DFT results

Q: What does transition-state theory on rev-vdW-DF2//r2SCAN+rVV10 give for the reaction AlEt3 → AlEt2* + Et* (AlEt3 = triethylaluminium) at a full inhibitor layer of (dimethylamino)trimethylsilane (bound by SiMe3(NMe2) → SiC5H14N* + ½ H2; 2.0 per nm²), less one molecule per cell, on bare Mo(110) (1.54 nm² cell, gas at 10 Pa) (remark: not checked against measurements; the product can fall back, so it assumes a further step that takes 1 s; with estimated vibrations)?
A: The log10 of the net rate per site in s⁻¹, ignoring competing reactions (150 °C) is 4.2, the log10 of the net rate per site in s⁻¹, ignoring competing reactions (250 °C) is 3.8 and the log10 of the net rate per site in s⁻¹, ignoring competing reactions (350 °C) is 3.3.

Task: estimate the transition-state theory on HSE06-D3(BJ)//r2SCAN+rVV10 result for the reaction O-[C4H12NSi]* + WCl5 → O-WCl4* + [C4H12NSi]Cl at a full inhibitor layer of bis(dimethylamino)dimethylsilane (bound by SiMe2(NMe2)2 + H* → SiC4H12N* + C2H7N; 2.1 per nm²), less one molecule per cell, on amorphous SiO2 with 4.1 OH per nm² (1.45 nm² cell, gas at 10 Pa) (remark: not checked against measurements; one patch of a glass that a learned potential made; the reference layer relaxed to a lower form; the slab has a lower form; with estimated vibrations).
Answer: log10 of the net rate per site in s⁻¹, ignoring competing reactions (250 °C) -13.7, log10 of the net rate per site in s⁻¹, ignoring competing reactions (400 °C) -10.8 and log10 of the net rate per site in s⁻¹, ignoring competing reactions (550 °C) -8.9

Q: What does transition-state theory on optB88-vdW//r2SCAN+rVV10 give for the reaction Ru(tmm)(CO)3 → Ru(tmm)(CO)2* + CO (Ru(tmm)(CO)3 = tricarbonyl(trimethylenemethane)ruthenium) at a full inhibitor layer of bis(dimethylamino)dimethylsilane (bound by SiMe2(NMe2)2 + H* → SiC4H12N* + C2H7N; 3.1 per nm²) on amorphous Ta2O5 with 4.7 OH per nm² (1.27 nm² cell, gas at 10 Pa) (remark: not checked against measurements; from a constrained structure, not a true saddle; one patch of a glass that a learned potential made; the final products' energy is unknown; the slab has a lower form; with estimated vibrations)?
A: The log10 of the net rate per site in s⁻¹, ignoring competing reactions (150 °C) is -46.8, the log10 of the net rate per site in s⁻¹, ignoring competing reactions (250 °C) is -38.1 and the log10 of the net rate per site in s⁻¹, ignoring competing reactions (350 °C) is -32.1.

Q: What does transition-state theory on rev-vdW-DF2//r2SCAN+rVV10 give for the reaction O-H* + Ru(EtCp)2 → O-Ru(EtCp)* + EtCpH (Ru(EtCp)2 = bis(ethylcyclopentadienyl)ruthenium) at a full inhibitor layer of butylphosphonic acid (bound by BuPO3H2 + OH* → PC4H10O3* + H2O; 4.5 per nm²) on hydroxylated m-ZrO$_2$(-111) slab carrying 4.5 bridging OH per nm² (cell footprint 1.33 nm², gas pressure set to 10 Pa) (remark: not checked against measurements; from a constrained structure, not a true saddle; the final products' energy is unknown; the reference layer relaxed to a lower form; with estimated vibrations)?
A: The log10 of the net rate per site in s⁻¹, ignoring competing reactions (150 °C) is -113.2, the log10 of the net rate per site in s⁻¹, ignoring competing reactions (250 °C) is -91.9 and the log10 of the net rate per site in s⁻¹, ignoring competing reactions (350 °C) is -77.5.

Task: estimate the transition-state theory on r2SCAN+rVV10 result for the reaction MoO2Cl2 → MoO2Cl* + Cl* at a full inhibitor layer of butylphosphonic acid (bound by BuPO3H2 → PC4H10O3* + ½ H2; 5.4 per nm²) on bare W(110) surface (cell footprint 1.48 nm², gas pressure set to 10 Pa) (remark: not checked against measurements; a product has no bond to the surface, and might desorb; an inhibitor lifts off the surface, over an unknown barrier; from a constrained structure, not a true saddle; includes a rearrangement of the surface; the adsorbed precursor is ionized, so this holds only at about one per cell; the inhibitors move aside, over an unknown barrier; the product can fall back, so it assumes a further step that takes 1 s; the top may be a constrained point on the way into the layer; with estimated vibrations).
Answer: log10 of the net rate per site in s⁻¹, ignoring competing reactions (250 °C) -7.7, log10 of the net rate per site in s⁻¹, ignoring competing reactions (400 °C) -9.0 and log10 of the net rate per site in s⁻¹, ignoring competing reactions (550 °C) -9.9

Q: What does transition-state theory on r2SCAN+rVV10 give for the reaction N-H* + HfCl4 → N-HfCl3* + HCl at a full inhibitor layer of trichloro(propyl)silane (bound by Si(nPr)Cl3 + H* → SiC3H7Cl2* + HCl; 2.6 per nm²) on non-crystalline Si$_3$N$_4$ with 4.3 surface NH$_2$ and 4.3 surface NH per square nanometer (cell footprint 1.16 nm², gas pressure set to 10 Pa) (remark: not checked against measurements; an unconfirmed saddle; its edge-sharing tetrahedra may be unusually reactive; one patch of a glass that a learned potential made; the slab has a lower form; with estimated vibrations)?
A: The log10 of the net rate per site in s⁻¹, ignoring competing reactions (150 °C) is -18.0, the log10 of the net rate per site in s⁻¹, ignoring competing reactions (250 °C) is -14.9 and the log10 of the net rate per site in s⁻¹, ignoring competing reactions (350 °C) is -12.8.

Q: What does transition-state theory on r2SCAN+rVV10 give for the reaction [C6H6N]* + Ru(C6H6)(chd) → [C6H6N]Ru(C6H6)* + chd (Ru(C6H6)(chd) = (benzene)(1,3-cyclohexadiene)ruthenium) at a full inhibitor layer of aniline (bound by aniline → C6H6N* + ½ H2; 4.5 per nm²) on clean TiN (100) facet (cell footprint 1.78 nm², gas pressure set to 10 Pa) (remark: not checked against measurements; from a constrained structure, not a true saddle; the final products' energy is unknown; with estimated vibrations)?
A: The log10 of the net rate per site in s⁻¹, ignoring competing reactions (150 °C) is -60.6, the log10 of the net rate per site in s⁻¹, ignoring competing reactions (250 °C) is -49.2 and the log10 of the net rate per site in s⁻¹, ignoring competing reactions (350 °C) is -41.5.

Task: estimate the transition-state theory on r2SCAN+rVV10 result for the reaction Ru(EtCp)2 → C14H17Ru* + H* (by C-H scission; Ru(EtCp)2 = bis(ethylcyclopentadienyl)ruthenium) at a full inhibitor layer of 1-hexyne (bound by BuCCH → C6H9* + ½ H2; 6.3 per nm²), less one molecule per cell, on bare Ru(0001) surface (cell footprint 1.57 nm², gas pressure set to 10 Pa) (remark: not checked against measurements; assumes that the H is carried off; with estimated vibrations).
Answer: log10 of the net rate per site in s⁻¹, ignoring competing reactions (150 °C) -22.0, log10 of the net rate per site in s⁻¹, ignoring competing reactions (250 °C) -18.1 and log10 of the net rate per site in s⁻¹, ignoring competing reactions (350 °C) -15.4

Q: What does transition-state theory on r2SCAN+rVV10 give for the reaction C5HF6O2* + H2 → Hhfac + H* at a full inhibitor layer of hexafluoroacetylacetone (enol) (bound by Hhfac → C5HO2F6* + ½ H2; 2.7 per nm²) on bare Cu(111) surface (cell footprint 1.48 nm², gas pressure set to 10 Pa) (remark: this method missed its lab check on layers' densities and losses; a lower path may exist)?
A: The log10 of the net rate per site in s⁻¹, ignoring competing reactions (150 °C) is -4.4, the log10 of the net rate per site in s⁻¹, ignoring competing reactions (250 °C) is -3.1, the log10 of the net rate per site in s⁻¹, ignoring competing reactions (350 °C) is -2.2 and the log10 of the net rate per site in s⁻¹, ignoring competing reactions (450 °C) is -1.5.

Q: What does transition-state theory on optB88-vdW//r2SCAN+rVV10 give for the reaction HfCl4 → HfCl3* + Cl* at a full inhibitor layer of aniline (bound by aniline → C6H6N* + ½ H2; 4.3 per nm²), less one molecule per cell, on clean NiAl (110) facet (cell footprint 0.92 nm², gas pressure set to 10 Pa) (remark: not checked against measurements; from a constrained structure, not a true saddle; the product can fall back, so it assumes a further step that takes 1 s; the top may be a constrained point on the way into the layer; with estimated vibrations)?
A: The log10 of the net rate per site in s⁻¹, ignoring competing reactions (150 °C) is -6.6, the log10 of the net rate per site in s⁻¹, ignoring competing reactions (250 °C) is -7.7 and the log10 of the net rate per site in s⁻¹, ignoring competing reactions (350 °C) is -8.5.

Q: What does transition-state theory on optB88-vdW//r2SCAN+rVV10 give for the reaction Si-H* + HfCpCl3 → Si-Cl* + HfH(C5H5)Cl2 (HfCpCl3 = trichloro(cyclopentadienyl)hafnium) on H-passivated Si(100)-2×1 with each dimer atom bonded to one H (cell footprint 1.18 nm², gas pressure set to 10 Pa) (remark: r2SCAN+rVV10 missed its lab check on sticking probabilities)?
A: The log10 of the net rate per site in s⁻¹, ignoring competing reactions (150 °C) is -9.0, the log10 of the net rate per site in s⁻¹, ignoring competing reactions (250 °C) is -7.7, the log10 of the net rate per site in s⁻¹, ignoring competing reactions (350 °C) is -6.7 and the log10 of the net rate per site in s⁻¹, ignoring competing reactions (450 °C) is -6.0.

Q: What does transition-state theory on ωB97M-V//r2SCAN+rVV10 give for the reaction SiMe3(NEt2) → SiMe3* + NEt2* (SiMe3(NEt2) = (diethylamino)trimethylsilane) on amorphous Al2O3 with 7.2 OH per nm² (1.11 nm² cell, gas at 10 Pa) (remark: r2SCAN+rVV10 missed its lab check on sticking probabilities; one patch of a glass that a learned potential made; the product can fall back, so it assumes a further step that takes 1 s; the slab has a lower form; with estimated vibrations)?
A: The log10 of the net rate per site in s⁻¹, ignoring competing reactions (150 °C) is -9.6, the log10 of the net rate per site in s⁻¹, ignoring competing reactions (250 °C) is -8.7, the log10 of the net rate per site in s⁻¹, ignoring competing reactions (350 °C) is -9.6 and the log10 of the net rate per site in s⁻¹, ignoring competing reactions (450 °C) is -10.6.

Q: What does transition-state theory on rev-vdW-DF2//r2SCAN+rVV10 give for the reaction Ru(tmm)(CO)3 → C7H5O3Ru* + H* (by C-H scission; Ru(tmm)(CO)3 = tricarbonyl(trimethylenemethane)ruthenium) on OH-covered Cu$_2$O(100) (5.6 bridging OH per nm²), a model for native Cu oxide (cell footprint 1.43 nm², gas pressure set to 10 Pa) (remark: this method missed its lab check on sticking probabilities; a by-product's leaving isn't counted; a lower path may exist; the product can fall back, so it assumes a further step that takes 1 s; with estimated vibrations)?
A: The log10 of the net rate per site in s⁻¹, ignoring competing reactions (150 °C) is -13.2, the log10 of the net rate per site in s⁻¹, ignoring competing reactions (250 °C) is -13.2, the log10 of the net rate per site in s⁻¹, ignoring competing reactions (350 °C) is -13.3 and the log10 of the net rate per site in s⁻¹, ignoring competing reactions (450 °C) is -13.4.

Q: What does transition-state theory on r2SCAN+rVV10 give for the reaction [C4H9S]* + MoO2Cl2 → Cl* + [C4H9S]MoO2Cl at a full inhibitor layer of butanethiol (bound by BuSH + OH* → C4H9S* + H2O; 5.2 per nm²), less one molecule per cell, on amorphous InGaZnO$_4$ with 6.9 OH/nm² (cell footprint 1.16 nm², gas pressure set to 10 Pa) (remark: not checked against measurements; an unconfirmed saddle; one patch of a glass that a learned potential made; the separated products may be too high; the slab has a lower form; with estimated vibrations)?
A: The log10 of the net rate per site in s⁻¹, ignoring competing reactions (250 °C) is 3.4, the log10 of the net rate per site in s⁻¹, ignoring competing reactions (400 °C) is 2.7 and the log10 of the net rate per site in s⁻¹, ignoring competing reactions (550 °C) is 2.3.

Q: What does transition-state theory on ωB97M-V//r2SCAN+rVV10 give for the reaction O-H* + HfCp2Cl2 → O-Hf(C5H5)2Cl* + HCl (HfCp2Cl2 = dichlorobis(cyclopentadienyl)hafnium) on amorphous TiO$_2$ with 4.1 OH/nm² (cell footprint 1.46 nm², gas pressure set to 10 Pa) (remark: r2SCAN+rVV10 missed its lab check on sticking probabilities; a lower path may exist; one patch of a glass that a learned potential made; the saddle covers only part of the step)?
A: The log10 of the net rate per site in s⁻¹, ignoring competing reactions (150 °C) is 3.9, the log10 of the net rate per site in s⁻¹, ignoring competing reactions (250 °C) is 3.9, the log10 of the net rate per site in s⁻¹, ignoring competing reactions (350 °C) is 3.3 and the log10 of the net rate per site in s⁻¹, ignoring competing reactions (450 °C) is 2.6.

Task: estimate the transition-state theory on r2SCAN+rVV10 result for the reaction [C4H9S]* + MoO2Cl2 → Cl* + [C4H9S]MoO2Cl at a full inhibitor layer of butanethiol (bound by BuSH → C4H9S* + H*; 5.1 per nm²) on bare C54 TiSi$_2$(001) surface (cell footprint 1.57 nm², gas pressure set to 10 Pa) (remark: not checked against measurements; from a constrained structure, not a true saddle; the slab has a lower form; the true top may be higher; with estimated vibrations).
Answer: log10 of the net rate per site in s⁻¹, ignoring competing reactions (250 °C) -5.8, log10 of the net rate per site in s⁻¹, ignoring competing reactions (400 °C) -5.0 and log10 of the net rate per site in s⁻¹, ignoring competing reactions (550 °C) -4.5

Task: estimate the transition-state theory on rev-vdW-DF2//r2SCAN+rVV10 result for the reaction H2 → H* + H* on a-WO$_3$ surface (4.1 OH nm⁻²) representing the native oxide of tungsten (cell footprint 1.46 nm², gas pressure set to 10 Pa) (remark: r2SCAN+rVV10 missed its lab check on barriers; one patch of a glass that a learned potential made; the product can fall back, so it assumes a further step that takes 1 s; with estimated vibrations).
Answer: log10 of the net rate per site in s⁻¹, ignoring competing reactions (150 °C) -22.8, log10 of the net rate per site in s⁻¹, ignoring competing reactions (250 °C) -20.4, log10 of the net rate per site in s⁻¹, ignoring competing reactions (350 °C) -18.8 and log10 of the net rate per site in s⁻¹, ignoring competing reactions (450 °C) -17.6

Q: What does transition-state theory on optB88-vdW//r2SCAN+rVV10 give for the reaction O-H* + Hf(NEtMe)4 → O-Hf(NEtMe)3* + HNEtMe (Hf(NEtMe)4 = tetrakis(ethylmethylamido)hafnium) at a full inhibitor layer of (dimethylamino)trimethylsilane (bound by SiMe3(NMe2) + H* → SiC3H9* + C2H7N; 2.5 per nm²), less one molecule per cell, on amorphous HfO$_2$ with 6.7 OH/nm² (cell footprint 1.19 nm², gas pressure set to 10 Pa) (remark: not checked against measurements; crowded by its periodic images; one patch of a glass that a learned potential made; the top may be a constrained point on the way into the layer; with estimated vibrations)?
A: The log10 of the net rate per site in s⁻¹, ignoring competing reactions (150 °C) is -1.1, the log10 of the net rate per site in s⁻¹, ignoring competing reactions (250 °C) is -1.7 and the log10 of the net rate per site in s⁻¹, ignoring competing reactions (350 °C) is -2.8.

Q: What does transition-state theory on rev-vdW-DF2//r2SCAN+rVV10 give for the reaction Ru(tmm)(CO)3 → Ru(tmm)(CO)2* + CO (Ru(tmm)(CO)3 = tricarbonyl(trimethylenemethane)ruthenium) at a full inhibitor layer of acetic acid (bound by AcOH + OH* → C2H3O2* + H2O; 4.1 per nm²) on amorphous MoO$_3$ surface bearing 4.1 OH groups per square nanometer, a model of the native oxide on Mo metal (cell footprint 1.46 nm², gas pressure set to 10 Pa) (remark: not checked against measurements; a structure isn't fully relaxed; from a constrained structure, not a true saddle; one patch of a glass that a learned potential made; the reference layer relaxed to a lower form; with estimated vibrations)?
A: The log10 of the net rate per site in s⁻¹, ignoring competing reactions (150 °C) is -15.5, the log10 of the net rate per site in s⁻¹, ignoring competing reactions (250 °C) is -12.6 and the log10 of the net rate per site in s⁻¹, ignoring competing reactions (350 °C) is -10.6.

Task: estimate the transition-state theory on r2SCAN+rVV10 result for the reaction HfCl4 → HfCl3* + Cl* at a full inhibitor layer of acetic acid (bound by AcOH + OH* → C2H3O2* + H2O; 5.7 per nm²) on wurtzite CoO(0001) with 5.7 bridging OH per nm² (a model of cobalt's native oxide) (1.40 nm² cell, gas at 10 Pa) (remark: not checked against measurements; an unconfirmed saddle; in the adsorbed product the ligand only bridges to the surface; the product can fall back, so it assumes a further step that takes 1 s; with estimated vibrations).
Answer: log10 of the net rate per site in s⁻¹, ignoring competing reactions (150 °C) -14.2, log10 of the net rate per site in s⁻¹, ignoring competing reactions (250 °C) -14.0 and log10 of the net rate per site in s⁻¹, ignoring competing reactions (350 °C) -13.8